Calculated properties

Crystal  Space group  Functional  Remark  Mg2HfZrSb4–Sr2HfZrSb4 mixing energy (P2/m endmembers as reference) [meV per atom]
Hf1 Mg1 Sb4 Sr1 Zr1  P-1  DFT-HSE06  doubtful: it includes the strain energy of another functional's geometry  29.52